Calculated properties

Within LAK with a full core hole on r²SCAN geometries, an O atom (neighbours Ga at 1.83 Å (which has 4 O), Ga at 1.84 Å (4 O), Zn at 2.13 Å (4 O); 3.5 Å from the defect) at an O vacancy (charge +2; the missing O was bonded to 1 Ga and 2 Zn; nearest metals Ga at 1.9 Å, Zn at 2.6 Å, Zn at 3.0 Å, Ga at 3.0 Å and Zn at 3.6 Å) in amorphous Ga-Zn oxide (Ga:Zn = 1:2) (1 eV broadening, energy scale calibrated to ZnO's measured peak) (remark: not checked against measurements; a learned potential made the glass) is found to have an O K-edge absorption cross section at the 1st of 4 peaks of 0.98 Mb, a maximum cross-section σ<sub>max</sub> of O K-edge absorption peak 2 of 4 of 0.98 Mb, a peak absorption cross section σ<sub>peak</sub> at the oxygen K edge (3rd peak out of 4) of 0.49 Mb and an O K-edge absorption cross section at the 4th of 4 peaks of 0.48 Mb.

An O atom (neighbours Zn at 2.00 Å (which has 4 O), In at 2.10 Å (6 O), In at 2.22 Å (6 O), In at 2.22 Å (6 O)) in a-InGaZnO<sub>4</sub> (cooling rate 270 K/ps) (undefected host, quenched structure no. 6, broadening width 1 eV, energies corrected to reproduce the experimental peak in ZnO) was studied in r²SCAN with a full core hole (remark: not checked against measurements; a learned potential made the glass), where its O K-edge absorption cross section at the 1st of 2 peaks equals 1.39 Mb and its maximum cross-section σ<sub>max</sub> of O K-edge absorption peak 2 of 2 equals 0.80 Mb.

An O atom (neighbours Ga at 1.87 Å (which has 4 O), In at 2.06 Å (7 O), In at 2.18 Å (6 O); 3.84 Å from the defect) at an O vacancy (charge 0; the missing O was bonded to 1 In and 2 Ga; nearest metals Ga at 1.5 Å, In at 1.5 Å, Ga at 2.5 Å, Ga at 3.3 Å and In at 3.4 Å) in amorphous oxide of In and Ga in the atomic ratio 1:2 (spectrum broadened by 1 eV, photon energies calibrated using the experimental ZnO peak) was studied in LAK with a full core hole on r²SCAN geometries (remark: not checked against measurements; a learned potential made the glass), where its O K-edge absorption cross section at the 1st of 2 peaks equals 1.17 Mb and its maximum cross-section σ<sub>max</sub> of O K-edge absorption peak 2 of 2 equals 0.86 Mb.

Within LAK with a full core hole on r²SCAN geometries, an O atom (neighbours Ga at 1.82 Å (which has 4 O), Ga at 1.94 Å (5 O), Zn at 2.26 Å (6 O)) in amorphous oxide of Ga and Zn in the atomic ratio 5:1 (undefected host, quenched structure no. 5, broadening width 1 eV, energies corrected to reproduce the experimental peak in ZnO) (remark: not checked against measurements; a learned potential made the glass) is found to have an O K-edge absorption cross section at the 1st of 3 peaks of 1.14 Mb, a maximum cross-section σ<sub>max</sub> of O K-edge absorption peak 2 of 3 of 0.73 Mb and a peak absorption cross section σ<sub>peak</sub> at the oxygen K edge (3rd peak out of 3) of 0.73 Mb.

An O atom (neighbours Zn at 1.91 Å (which has 4 O), Zn at 1.95 Å (4 O), Zn at 2.00 Å (4 O), Ga at 2.08 Å (5 O)) in amorphous oxide of Ga and Zn in the atomic ratio 1:5 (undefected host, quenched structure no. 1, broadening width 1 eV, energies corrected to reproduce the experimental peak in ZnO) was studied in r²SCAN with half a core hole (remark: not checked against measurements; a learned potential made the glass), where its O K-edge absorption cross section at the 1st of 2 peaks equals 1.04 Mb and its maximum cross-section σ<sub>max</sub> of O K-edge absorption peak 2 of 2 equals 1.09 Mb.

Within r²SCAN with half a core hole, an O atom (neighbours Ga at 1.90 Å (which has 4 O), Ga at 1.91 Å (4 O), Zn at 1.97 Å (4 O), Zn at 2.14 Å (5 O)) in amorphous Ga-Zn oxide (Ga:Zn = 2:1) (defect-free, quenched sample 6, 1 eV broadening, energy scale calibrated to ZnO's measured peak) (remark: not checked against measurements; a learned potential made the glass) is found to have an O K-edge absorption cross section at the 1st of 3 peaks of 1.28 Mb, a maximum cross-section σ<sub>max</sub> of O K-edge absorption peak 2 of 3 of 1.24 Mb and a peak absorption cross section σ<sub>peak</sub> at the oxygen K edge (3rd peak out of 3) of 0.45 Mb.

Within r²SCAN with half a core hole, an O atom (neighbours Ga at 1.95 Å (which has 5 O), In at 2.13 Å (6 O), In at 2.16 Å (6 O), In at 2.22 Å (6 O)) in amorphous oxide of In and Ga in the atomic ratio 2:1 (undefected host, quenched structure no. 7, broadening width 1 eV, energies corrected to reproduce the experimental peak in ZnO) (remark: not checked against measurements; a learned potential made the glass) is found to have an O K-edge absorption cross section at the 1st of 3 peaks of 0.93 Mb, a maximum cross-section σ<sub>max</sub> of O K-edge absorption peak 2 of 3 of 0.91 Mb and a peak absorption cross section σ<sub>peak</sub> at the oxygen K edge (3rd peak out of 3) of 1.04 Mb.

An O atom (of a hydroxyl; neighbours Zn at 2.04 Å (which has 5 O), In at 2.23 Å (6 O), In at 2.38 Å (7 O); H at 0.970 Å; 0.97 Å from the defect) at interstitial H (charge +1; as a hydroxyl; nearest metals In at 2.5 Å, In at 2.7 Å, In at 2.7 Å, In at 2.7 Å and Zn at 2.7 Å) in amorphous indium gallium zinc oxide with an atomic ratio of In:Ga:Zn = 2:2:1 (spectrum broadened by 1 eV, photon energies calibrated using the experimental ZnO peak) was studied in r²SCAN with a full core hole (remark: not checked against measurements; a learned potential made the glass; includes a lasting rearrangement of the glass), where its O K-edge absorption cross section at the 1st of 2 peaks equals 1.25 Mb and its maximum cross-section σ<sub>max</sub> of O K-edge absorption peak 2 of 2 equals 0.61 Mb.

Within r²SCAN with a full core hole, an O atom (neighbours Zn at 1.83 Å (which has 4 O), Zn at 1.87 Å (4 O), In at 2.08 Å (5 O)) in amorphous indium gallium zinc oxide with an atomic ratio of In:Ga:Zn = 2:1:3 (undefected host, quenched structure no. 7, broadening width 1 eV, energies corrected to reproduce the experimental peak in ZnO) (remark: not checked against measurements; a learned potential made the glass) is found to have an O K-edge absorption cross section at the 1st of 4 peaks of 0.84 Mb, a maximum cross-section σ<sub>max</sub> of O K-edge absorption peak 2 of 4 of 0.86 Mb, a peak absorption cross section σ<sub>peak</sub> at the oxygen K edge (3rd peak out of 4) of 0.59 Mb and an O K-edge absorption cross section at the 4th of 4 peaks of 0.47 Mb.

An O atom (neighbours Ga at 1.90 Å (which has 6 O), In at 2.11 Å (5 O), In at 2.18 Å (6 O)) in amorphous oxide of In and Ga in the atomic ratio 3:1 (undefected host, quenched structure no. 7, broadening width 1 eV, energies corrected to reproduce the experimental peak in ZnO) was studied in LAK with a full core hole on r²SCAN geometries (remark: not checked against measurements; a learned potential made the glass), where its O K-edge absorption cross section at the 1st of 3 peaks equals 0.80 Mb, its maximum cross-section σ<sub>max</sub> of O K-edge absorption peak 2 of 3 equals 0.75 Mb and its peak absorption cross section σ<sub>peak</sub> at the oxygen K edge (3rd peak out of 3) equals 0.68 Mb.

An O atom (neighbours In at 2.13 Å (which has 5 O), In at 2.29 Å (5 O), In at 2.32 Å (6 O), In at 2.33 Å (5 O); 2.4 Å from the defect) at an O vacancy (charge 0; the missing O was bonded to 3 In; nearest metals In at 1.9 Å, In at 1.9 Å, In at 2.5 Å, In at 3.0 Å and Ga at 3.4 Å) in amorphous indium gallium zinc oxide with an atomic ratio of In:Ga:Zn = 3:2:1 (spectrum broadened by 1 eV, photon energies calibrated using the experimental ZnO peak) was studied in r²SCAN with half a core hole (remark: not checked against measurements; a learned potential made the glass), where its O K-edge absorption cross section at the 1st of 4 peaks equals 1.37 Mb, its maximum cross-section σ<sub>max</sub> of O K-edge absorption peak 2 of 4 equals 0.76 Mb, its peak absorption cross section σ<sub>peak</sub> at the oxygen K edge (3rd peak out of 4) equals 0.70 Mb and its O K-edge absorption cross section at the 4th of 4 peaks equals 0.75 Mb.

Within r²SCAN with half a core hole, an O atom (of a hydroxyl; neighbours Ga at 1.90 Å (which has 4 O), Ga at 2.06 Å (5 O); H at 0.977 Å; 0.98 Å from the defect) at interstitial H (charge +1; as a hydroxyl; nearest metals Ga at 2.4 Å, Ga at 2.6 Å, Ga at 2.9 Å, Ga at 2.9 Å and In at 3.1 Å) in amorphous oxide of In and Ga in the atomic ratio 1:5 (spectrum broadened by 1 eV, photon energies calibrated using the experimental ZnO peak) (remark: not checked against measurements; a learned potential made the glass; includes a lasting rearrangement of the glass) is found to have an O K-edge absorption cross section at the 1st of 3 peaks of 1.23 Mb, a maximum cross-section σ<sub>max</sub> of O K-edge absorption peak 2 of 3 of 1.13 Mb and a peak absorption cross section σ<sub>peak</sub> at the oxygen K edge (3rd peak out of 3) of 0.48 Mb.

Within r²SCAN with a full core hole, an O atom (neighbours Zn at 1.96 Å (which has 4 O), Zn at 2.02 Å (4 O), In at 2.15 Å (5 O), In at 2.20 Å (5 O)) in amorphous indium gallium zinc oxide with an atomic ratio of In:Ga:Zn = 2:3:1 (undefected host, quenched structure no. 1, broadening width 1 eV, energies corrected to reproduce the experimental peak in ZnO) (remark: not checked against measurements; a learned potential made the glass) is found to have an O K-edge absorption cross section at the 1st of 3 peaks of 0.89 Mb, a maximum cross-section σ<sub>max</sub> of O K-edge absorption peak 2 of 3 of 1.01 Mb and a peak absorption cross section σ<sub>peak</sub> at the oxygen K edge (3rd peak out of 3) of 0.50 Mb.

An O atom (neighbours In at 2.07 Å (which has 6 O), In at 2.07 Å (5 O), In at 2.11 Å (6 O)) in amorphous In-Zn oxide (In:Zn = 5:1) (defect-free, quenched sample 1, 1 eV broadening, energy scale calibrated to ZnO's measured peak) was studied in LAK with a full core hole on r²SCAN geometries (remark: not checked against measurements; a learned potential made the glass), where its O K-edge absorption cross section at the 1st of 3 peaks equals 1.11 Mb, its maximum cross-section σ<sub>max</sub> of O K-edge absorption peak 2 of 3 equals 0.63 Mb and its peak absorption cross section σ<sub>peak</sub> at the oxygen K edge (3rd peak out of 3) equals 0.49 Mb.

Within r²SCAN with half a core hole, an O atom (neighbours Ga at 1.87 Å (which has 5 O), In at 2.08 Å (4 O), In at 2.21 Å (5 O); 1.61 Å from the defect) at an O vacancy (charge +2; the missing O was bonded to 2 In, 1 Ga and 1 Zn; nearest metals In at 2.1 Å, Ga at 2.4 Å, In at 2.7 Å, Zn at 2.7 Å and In at 3.5 Å) in amorphous indium gallium zinc oxide with an atomic ratio of In:Ga:Zn = 2:1:1 (spectrum broadened by 1 eV, photon energies calibrated using the experimental ZnO peak) (remark: not checked against measurements; a learned potential made the glass) is found to have an O K-edge absorption cross section at the 1st of 4 peaks of 1.22 Mb, a maximum cross-section σ<sub>max</sub> of O K-edge absorption peak 2 of 4 of 0.76 Mb, a peak absorption cross section σ<sub>peak</sub> at the oxygen K edge (3rd peak out of 4) of 0.55 Mb and an O K-edge absorption cross section at the 4th of 4 peaks of 0.53 Mb.

An O atom (of a hydroxyl; neighbours Ga at 1.88 Å (which has 4 O), Ga at 1.94 Å (5 O); H at 0.976 Å; 0.98 Å from the defect) at interstitial H (charge +1; as a hydroxyl; nearest metals Ga at 2.5 Å, Ga at 2.5 Å, Ga at 2.8 Å, Ga at 2.9 Å and Ga at 3.2 Å) in a-Ga<sub>2</sub>O<sub>3</sub> (spectrum broadened by 1 eV, photon energies calibrated using the experimental ZnO peak) was studied in r²SCAN with a full core hole (remark: not checked against measurements; a learned potential made the glass; includes a lasting rearrangement of the glass), where its O K-edge absorption cross section at the 1st of 2 peaks equals 1.38 Mb and its maximum cross-section σ<sub>max</sub> of O K-edge absorption peak 2 of 2 equals 1.29 Mb.

Within r²SCAN with a full core hole, an O atom (of a hydroxyl; neighbours Ga at 1.94 Å (which has 4 O), Zn at 2.04 Å (4 O); H at 0.970 Å; 0.97 Å from the defect) at interstitial H (charge +1; as a hydroxyl; nearest metals Ga at 2.5 Å, Zn at 2.5 Å, In at 3.0 Å, Ga at 3.4 Å and In at 3.4 Å) in amorphous In-Ga-Zn oxide (In:Ga:Zn = 1:4:1) (1 eV broadening, energy scale calibrated to ZnO's measured peak) (remark: not checked against measurements; a learned potential made the glass) is found to have an O K-edge absorption cross section at the 1st of 2 peaks of 1.65 Mb and a maximum cross-section σ<sub>max</sub> of O K-edge absorption peak 2 of 2 of 0.70 Mb.

An O atom (neighbours Zn at 1.96 Å (which has 4 O), In at 2.11 Å (5 O), In at 2.17 Å (4 O), In at 2.37 Å (6 O); 2.52 Å from the defect) at an O vacancy (charge +2; the missing O was bonded to 4 In; nearest metals In at 2.2 Å, In at 2.3 Å, In at 2.4 Å, In at 2.8 Å and Zn at 3.2 Å) in amorphous oxide of In and Zn in the atomic ratio 1:1 (spectrum broadened by 1 eV, photon energies calibrated using the experimental ZnO peak) was studied in r²SCAN with a full core hole (remark: not checked against measurements; a learned potential made the glass), where its O K-edge absorption cross section at the 1st of 3 peaks equals 0.99 Mb, its maximum cross-section σ<sub>max</sub> of O K-edge absorption peak 2 of 3 equals 0.74 Mb and its peak absorption cross section σ<sub>peak</sub> at the oxygen K edge (3rd peak out of 3) equals 0.49 Mb.

An O atom (neighbours In at 2.11 Å (which has 5 O), In at 2.16 Å (5 O), In at 2.26 Å (5 O), In at 2.52 Å (6 O)) in amorphous indium gallium zinc oxide with an atomic ratio of In:Ga:Zn = 3:1:1 (undefected host, quenched structure no. 8, broadening width 1 eV, energies corrected to reproduce the experimental peak in ZnO) was studied in LAK with a full core hole on r²SCAN geometries (remark: not checked against measurements; a learned potential made the glass), where its O K-edge absorption cross section at the 1st of 4 peaks equals 1.04 Mb, its maximum cross-section σ<sub>max</sub> of O K-edge absorption peak 2 of 4 equals 0.53 Mb, its peak absorption cross section σ<sub>peak</sub> at the oxygen K edge (3rd peak out of 4) equals 0.79 Mb and its O K-edge absorption cross section at the 4th of 4 peaks equals 0.35 Mb.

An O atom (neighbours Ga at 1.87 Å (which has 4 O), In at 2.06 Å (4 O), In at 2.09 Å (5 O)) in amorphous In-Ga-Zn oxide (In:Ga:Zn = 2:1:2) (defect-free, quenched sample 7, 1 eV broadening, energy scale calibrated to ZnO's measured peak) was studied in r²SCAN with half a core hole (remark: not checked against measurements; a learned potential made the glass), where its O K-edge absorption cross section at the 1st of 2 peaks equals 0.81 Mb and its maximum cross-section σ<sub>max</sub> of O K-edge absorption peak 2 of 2 equals 1.14 Mb.

Within LAK with a full core hole on r²SCAN geometries, an O atom (neighbours Zn at 1.96 Å (which has 4 O), Zn at 1.97 Å (4 O), In at 2.18 Å (6 O), Zn at 2.35 Å (5 O)) in amorphous oxide of In and Zn in the atomic ratio 1:5 (undefected host, quenched structure no. 6, broadening width 1 eV, energies corrected to reproduce the experimental peak in ZnO) (remark: not checked against measurements; a learned potential made the glass) is found to have an O K-edge absorption cross section at the 1st of 3 peaks of 0.91 Mb, a maximum cross-section σ<sub>max</sub> of O K-edge absorption peak 2 of 3 of 0.93 Mb and a peak absorption cross section σ<sub>peak</sub> at the oxygen K edge (3rd peak out of 3) of 0.51 Mb.